| formula | case | method | remark | vacuum-referenced VBM of the slab's upper half [eV] | LUMO level of the upper half of the slab relative to vacuum [eV] |
|---|---|---|---|---|---|
| surface-hydroxylated bixbyite In$_{2}$O$_{3}$(111) (3.4 × 10¹⁴ bridging OH/cm²) after HF uptake of 4.5 × 10¹⁴ cm⁻² | A = 1.78 nm² per surface cell | HSE06//r2SCAN+rVV10 | a rebuilt layer, which a real surface needn't reach | -7.78 | -4.82 |
| Si(100)-(2×1), with one OH and one H on each dimer, and every OH on the same side of the row, after replacing 0.8 OH per nm² by F | 1.18 nm² cell | r2SCAN+rVV10 | this method missed its lab check on level shifts | -5.13 | -3.79 |
| (0001) surface of α-Al$_{2}$O$_{3}$ with 10.2 HCl per nm² adsorbed on the clean surface | A = 1.37 nm² per surface cell | r2SCAN+rVV10 | a rebuilt layer, which a real surface needn't reach | -8.23 | -2.22 |
| initially bare anatase TiO2(101), after adsorbing 2.6 HBr per nm² | 1.16 nm² cell | HSE06//r2SCAN+rVV10 | - | -7.79 | -5.26 |
| rearranged m-HfO$_{2}$(001) slab with HBr adsorbed on the bare surface at an areal density of 5.7 nm⁻² | A = 1.05 nm² per surface cell | r2SCAN+rVV10 | a rebuilt layer, which a real surface needn't reach | -7.49 | -3.28 |
| HCl-treated amorphous InGaZnO$_{4}$ (bare before treatment, 7.7 HCl/nm² adsorbed) | A = 1.16 nm² per surface cell | r2SCAN+rVV10 | a rebuilt layer, which a real surface needn't reach; one patch of a glass that a learned potential made | -7.51 | -4.35 |
| initially bare MgO(100), after replacing 5.7 O per nm² by 2 Br each | 1.41 nm² cell | HSE06//r2SCAN+rVV10 | a rebuilt layer, which a real surface needn't reach | -7.71 | -2.61 |
| AlN(10-10), with one OH on each top Al and one H on each top N, after replacing 6.5 OH per nm² by F | A = 0.93 nm² per surface cell | r2SCAN+rVV10 | the starting surface has a lower form | -8.53 | -2.80 |
| initially bare wurtzite ZnO(10-10), after adsorbing 17.9 H per nm² | 1.34 nm² cell | HSE06//r2SCAN+rVV10 | a rebuilt layer, which a real surface needn't reach | -6.99 | -3.28 |
| restructured a-Si$_{3}$N$_{4}$ with NH$_{2}$ and NH groups after substituting F for 1.7 NH$_{2}$ groups per nm² | A = 1.16 nm² per surface cell | HSE06//r2SCAN+rVV10 | one patch of a glass that a learned potential made | -6.14 | -0.94 |
| rearranged clean β-Ga$_{2}$O$_{3}$(010) + 2.9 H(ads) per nm² | A = 1.37 nm² per surface cell | r2SCAN+rVV10 | a rebuilt layer, which a real surface needn't reach | -7.06 | -3.63 |
| Si0.5Ge0.5(100), with OH on each dimer's Si and H on its Ge, on alternate sides of the row, after replacing 0.8 OH per nm² by Cl | A = 1.23 nm² per surface cell | HSE06//r2SCAN+rVV10 | one random arrangement of the alloy; r2SCAN+rVV10 missed its lab check on level shifts | -5.47 | -3.73 |
| 4H-SiC(0001), with one H on each top Si atom, after adsorbing 2.0 HF per nm² | A = 0.98 nm² per surface cell | r2SCAN+rVV10 | a rebuilt layer, which a real surface needn't reach; on the hexagonally stacked one of this polytype's two terraces; this method missed its lab check on level shifts | -6.65 | -3.58 |
| initially bare Ge(100), with buckled dimers (p(2×2)), after adsorbing 0.8 HBr per nm² | 1.28 nm² cell | HSE06//r2SCAN+rVV10 | r2SCAN+rVV10 missed its lab check on level shifts | -5.36 | -4.53 |